First-principles data

r²SCAN+rVV10 gives the etch step (*Ge)2(*GeH)GeI + I(g) → (*Ge)2GeI2 + *GeH• (I• breaking the Ge-Ge dimer bond) on Ge(100)-(2×1), with one H on each dimer atom (1.28 nm² cell) (remark: not checked against measurements; the radical is already chemically bound; without the halogen atom's spin-orbit coupling) an energy of adsorption before the reaction step (negative if bound) of -0.84 eV.

HSE06 ΔSCF on r²SCAN geometries gives As on N's site next to Be on Ga's site in wurtzite GaN [P63mc] (charge -1, atom: Be with 3 N at 1.78 Å and 1 As at 2.12 Å, part of the defect) (remark: such values missed their lab check, which had only other elements) a Be 1s core-level shift with respect to Be_Ga in the -1 charge state of -0.54 eV.

r²SCAN on HSE06 geometries gives a complex of an oxygen substitutional on carbon and silicon on the carbon site in 4H-SiC [P63mc] (4H polytype, charge +1, spin 1/2, on the hexagonal site of C and the quasi-cubic site of C, about Cs symmetry, nucleus: Si with 4 C at 1.88 to 1.89 Å, 2.94 Å from the atom with the most spin) (remark: this charge is never the stable one; the isotropic part lacks core polarization) an isotropic HFCC of ²⁹Si of -28.9 MHz and an axial component b of the ²⁹Si hyperfine tensor (A∥ = a + 2b) of -2.45 MHz.

DFT-HSE06 gives an adatom of Fe on free-standing monolayer h-BN (remark: the conduction band edge is a weakly bound state; such values missed their lab check) an E_CBM - E(+/0) of 4.27 eV and an E_CBM - E(0/-) of 0.36 eV.